Computed values

According to ωB97M-V without VV10//ωB97X-D3(BJ), gaseous AlH(OH)2 (name: hydridodihydroxoaluminium) (remark: not checked against measurements) has an isotropic static electronic polarizability of 5.08 Å^3. According to r²SCAN-D4/SMD//B3LYP-D4, the aqueous cleavage of the Zn-O bond of Zn(OH)(H2O)2-OSn(OH)3 (a cluster model of an oxide of In, Ga, Zn or Sn, such as IGZO or ITO) by oxalic acid (3 additional explicit waters, etchant concentration 1 mol/L, via initial coordination of the entering group to the metal) (remark: this method missed its lab check; includes the metal's uptake of water; the metal may hold too few waters; forms with a further bridge, which can be much lower, were left out) has a ΔG(separated reactants → reactant complex) at 25 °C of -130.3 kJ/mol, a first transition-state free energy referenced to the reactants at infinite separation (zinc–oxygen bond formation, 25 °C) of -116.9 kJ/mol, a relative free energy ΔG of IM1 at 25 °C (bond still intact, new ligand other than water at the metal centre, separated reactants taken as zero) of -150.9 kJ/mol, a ΔG(IM2) relative to isolated reactants (bond unbroken, new metal-bound group other than H₂O, T = 25 °C) of -135.7 kJ/mol, a Gibbs free energy of TS3 (Zn-O bond cleavage) relative to the separated reactants at 25 °C of -120.7 kJ/mol and a Gibbs free energy of the product complex relative to the separated reactants at 25 °C of -128.3 kJ/mol. At the r²SCAN+rVV10//rev-vdW-DF2 level, CH2NCH2CH2N* → CHNCH2CH2N* + H* on Al/Ni-terminated NiAl(110) (remark: the same calculation in rev-vdW-DF2 missed its lab check) shows a barrier height from the adsorbed reactant to the transition state of 0.81 eV. At the r²SCAN level, the O_i-Al_Ga associate in beta-gallium(III) oxide (charge 0, Ga position with CN 6 and d(Ga–O) = 1.94–2.07 Å, plus O position with CN 3 and d(O–Ga) = 1.84–1.94 Å) shows a Bader effective charge of an individual Ga atom at a distance of 4.2 Å from the defect center of 1.99 e. According to r²SCAN, the point defect Al_i in ZrAl in No. 63 (remark: not checked against measurements) has a migration volume along b of 1.6 Å^3, a harmonic transition state theory (hTST) attempt frequency for jumps along b of 56 THz and an unstable-mode frequency (magnitude) at the saddle point for diffusion along the b axis of 4.0 THz. At the PBEsol level, B2 PdIn (remark: not checked against measurements) shows a ballistic-limit conductance per cross-sectional area, current crossing the (001) plane of 0.854 ×10¹⁵ S/m², a ballistic-limit conductance per cross-sectional area, current crossing the (110) plane of 0.837 ×10¹⁵ S/m², a ballistic-limit conductance per cross-sectional area, current crossing the (111) plane of 0.864 ×10¹⁵ S/m² and an orientation-averaged ballistic conductance per unit area of 0.847 ×10¹⁵ S/m². At the LAK ΔSCF on r²SCAN geometries level, an O atom (neighbours Zn at 1.92 Å (which has 3 O), Zn at 1.98 Å (4 O), In at 2.15 Å (6 O); 2.23 Å from the defect) at an O vacancy holding one H (charge -1; as H on metal; the missing O was bonded to 1 In and 3 Zn; nearest metals Zn at 1.5 Å, Zn at 1.7 Å, Zn at 1.8 Å, Zn at 2.6 Å and Zn at 2.9 Å) in a-InZnO (In:Zn = 1:3) (remark: not checked against measurements; a learned potential made the glass; metals trap two of the electrons, and in HSE06 such forms are almost never as stable as charge +1; without the cell's charged background, about 0.2 eV higher per unit of positive charge) shows a ΔBE(O 1s) relative to the O mean in the defect-free film of -0.74 eV. According to optB88-vdW//rev-vdW-DF2, splitting of chemisorbed CH3CH into adsorbed CH2CH and a hydrogen adatom on Si-terminated NiSi2(111) (remark: the same calculation in rev-vdW-DF2 missed its lab check) has a barrier height from the adsorbed reactant to the transition state of 0.60 eV.